DFT results

gaseous (CF3)2CCH; ωB97M-V//ωB97X-D3(BJ) (remark: not checked against measurements); adiabatic electron affinity: 2.44 eV
gaseous B3N3H3Br3 (SMILES BrB1NB(Br)NB(Br)N1), from the crystal with space group Pnma, 4 formula units per primitive cell; rev-vdW-DF2; permanent electric dipole moment (μ): 0.01 D; lowest harmonic vibrational frequency: 73 cm^-1; mean B–Br bond distance: 1.941 Å; mean B–N bond distance: 1.427 Å
SrTiO3 perovskite, (110) film at +3% biaxial strain, space group Cc, pseudocubic axes a ≤ b; r²SCAN+rVV10 (remark: not checked against measurements; omits the quantum motion that keeps real SrTiO3 non-polar); mean polar off-centring of titanium along the a axis: 0.081 Å; mean polar off-centring of titanium along the b axis: 0.081 Å; mean polar off-centring of titanium along the c axis: 0.136 Å
non-resonant production of the Sb⁺/S⁻ ion pair by electron impact on gaseous SbS; r²SCAN-D4//ωB97X-D3(BJ) (remark: not checked against measurements; an atom's spin-orbit lowering may be too small); thermodynamic threshold (T = 0 K): 10.46 eV
gaseous MoCl4O in the saturated vapor over solid Mo2O2Cl8, P-1 molecular crystal with 1 formula unit in the primitive unit cell; r²SCAN-D4//rev-vdW-DF2 (remark: the same calculation in rev-vdW-DF2 missed its lab check on differences between like compounds; melting and decomposition are ignored); gas-phase mole fraction at the 1 Torr saturation temperature: 1
antipolar orthorhombic (Pbca) ZrO2 with Gd on 3.12% of the cation sites and Ta on 3.12% of the cation sites, stress-free, one quasi-random Zr30GdTaO64 cell; r²SCAN+rVV10; ECN of O: 3.4; mean bond length at O sites: 2.146 Å
α-cristobalite SiO2(101) with 4.9 single silanols per nm², surface O atom (bonded to H and Si, and to Hf of the adsorbate; donating an H bond to O; level with the adsorbate-free surface's top heavy atom) beside the adsorbed product of the step Hf-O-H* + TiCl4 → Hf-O-TiCl3* + HCl (earlier: HfCl4 binds at O-H and loses Cl as HCl, then H2O replaces the grafted group's Cl with OH, releasing HCl (three times)), coverage 0.61 per nm²; r²SCAN on r²SCAN+rVV10 geometries (remark: the product may have lower forms); ground-state QTAIM charge of O: -1.47 e; Bader charge of O with the core hole (hole charge included): -0.89 e
δ-ZnCl2(100), reaction Zn* + TMEDA(g) → Zn(TMEDA)* (TMEDA = tetramethylethylenediamine) at a top Zn atom (originally bonded to 4 Cl), 1.82 nm² cell; rev-vdW-DF2//r²SCAN+rVV10 (remark: not checked against measurements); ligand-uptake reaction energy: -0.94 eV